First-principles data

formula, space group, case, functional, remark, result
orthorhombic PtGe, -, -, DFT (r2SCAN), -, distance from Ge to its farthest first-shell neighbor 2.685 Å
ordered Sn0.5Ge0.5S0.75Se0.25, Cm, "+2% biaxial strain in the (001) plane, other dimensions held", DFT-PBEsol, doubtful, distance from Ge to its farthest first-shell neighbor 3.182 Å
Ru5Ge, P2/m, -1% uniaxial strain along [010], DFT (r2SCAN), -, distance from Ge to its farthest first-shell neighbor 2.795 Å; average strain perpendicular to the loading direction 0.384 %
thortveitite-type Sc2Ge2O7, -, +0.75% biaxial strain in the (100) plane, hybrid DFT (HSE06), -, distance from Ge to its farthest first-shell neighbor 1.765 Å; out-of-plane strain ε⊥ for the (100) orientation -0.750 %
ordered Sn0.1Ge0.3Si0.6, Imm2, -3% biaxial strain in the (100) plane, DFT (r2SCAN), -, distance from Ge to its farthest first-shell neighbor 2.551 Å; out-of-plane strain ε⊥ for the (100) orientation 1.859 %
Ge2N2O, Cmc21, -0.8% biaxial strain in the (001) plane, DFT (r2SCAN), -, distance from Ge to its farthest first-shell neighbor 1.829 Å; out-of-plane strain ε⊥ for the (001) orientation 0.148 %
ordered Ge0.5Si0.5O2, Cmmm, -3% biaxial strain in the (001) plane, DFT (r2SCAN), -, distance from Ge to its farthest first-shell neighbor 1.856 Å; out-of-plane strain ε⊥ for the (001) orientation 1.891 %
CaGe, Cmcm, -1.5% biaxial strain in the (001) plane, DFT (r2SCAN), -, distance from Ge to its farthest first-shell neighbor 2.583 Å; out-of-plane strain ε⊥ for the (001) orientation 0.719 %
K2GeBr4, C2/m, +1% biaxial strain in the (001) plane, DFT (r2SCAN), -, distance from Ge to its farthest first-shell neighbor 2.865 Å; out-of-plane strain ε⊥ for the (001) orientation -0.716 %
PtGe2, Pnnm, -1% biaxial strain in the (001) plane, DFT (r2SCAN), -, distance from Ge to its farthest first-shell neighbor 2.531 Å; out-of-plane strain ε⊥ for the (001) orientation 1.984 %
PbNa2GeSe4, Cm, +2.25% biaxial strain in the (010) plane, hybrid DFT (HSE06), -, distance from Ge to its farthest first-shell neighbor 2.414 Å
ordered Si0.5Ge0.375Sn0.125, Cm, -2% biaxial strain in the (001) plane, DFT-PBEsol, -, distance from Ge to its farthest first-shell neighbor 2.588 Å; out-of-plane strain ε⊥ for the (001) orientation 1.221 %